Simulation summary

Crystal  Space group  Functional  Remark  Result  experimental value
PbSiO3  P2/c  HSE06  -  theoretical smallest direct gap 4.26 eV; theoretical band gap in the presence of spin-orbit coupling 4.03 eV; theoretical lowest direct bandgap including spin-orbit interaction 4.06 eV  -
ZnTiWO6  P-31c, #163  HSE06  -  theoretical smallest direct gap 4.30 eV; theoretical band gap in the presence of spin-orbit coupling 4.08 eV; theoretical lowest direct bandgap including spin-orbit interaction 4.28 eV  -
Ba2Cu3O5  Cmmm, #65  HSE06  -  theoretical smallest direct gap 2.97 eV  -
SbH4PO4F6  C2/c, #15  HSE06  -  theoretical smallest direct gap 6.73 eV; theoretical band gap in the presence of spin-orbit coupling 6.59 eV; theoretical lowest direct bandgap including spin-orbit interaction 6.73 eV  -
LiCm2RuO6  P21/c, #14  HSE06  -  theoretical smallest direct gap 2.36 eV  -
RbCuUTe3  Cmcm, #63  HSE06  -  theoretical smallest direct gap 1.77 eV  -
FeHBr4  Cc, #9  HSE06  -  theoretical smallest direct gap 2.70 eV  -
Cs3ClF2  P-3m1, #164  HSE06  -  theoretical smallest direct gap 6.39 eV; theoretical band gap in the presence of spin-orbit coupling 6.35 eV  -
LiAg4Cl5  P3m1, #156  HSE06  -  theoretical smallest direct gap 2.50 eV; theoretical band gap in the presence of spin-orbit coupling 2.45 eV  -
K2MoBr4Cl2  C2/m, #12  HSE06  -  theoretical smallest direct gap 1.59 eV  -
SrTaF7  P21/m  GW (G0W0 from r2SCAN)  -  theoretical smallest direct gap 10.18 eV; QP renormalization factor Z_VBM 0.79; quasiparticle weight at the conduction band minimum 0.84; theoretical band gap in the presence of spin-orbit coupling 10.05 eV; theoretical lowest direct bandgap including spin-orbit interaction 10.15 eV  -
C17H14O5S  P-1, #2  HSE06  -  theoretical smallest direct gap 3.83 eV; theoretical band gap in the presence of spin-orbit coupling 3.71 eV  -
DyPSeS3  P-1, #2  r2SCAN+rVV10  4f levels left out  theoretical smallest direct gap 2.28 eV  -
Ba3In(BO3)3  R-3, #148  HSE06  -  theoretical smallest direct gap 5.62 eV; theoretical band gap in the presence of spin-orbit coupling 5.46 eV  -
Rb3NaBr4  Cmmm, #65  r2SCAN+rVV10  -  theoretical smallest direct gap 4.68 eV  -
HfTiO4  I41/a, #88  HSE06  -  theoretical smallest direct gap 5.11 eV; theoretical band gap in the presence of spin-orbit coupling 4.97 eV; theoretical lowest direct bandgap including spin-orbit interaction 5.11 eV  HfTiO4 (orthorhombic, Pbcn): optical gap 3.42 eV (film, as deposited, indirect allowed transition, XPS Hf:Ti 0.48:0.52, optical absorption)